DFT results

Crystal & Space group & Case & Functional & Lattice constant a [Å] & Lattice constant c [Å] & Density [g/cm³] & Mean distance to the nearest neighbour [Å] & Shortest distance from W to its first shell of neighbours [Å] & Longest distance from W to its first shell of neighbours [Å] \\
\hline
hexagonal ReWS$_2$Se$_2$ & P-6m2 & under biaxial strain of +2.25% in the (0001) plane & r2SCAN+D3(BJ) & 3.260 & 12.57 & 8.495 & 2.469 & 2.427 & 2.427 \\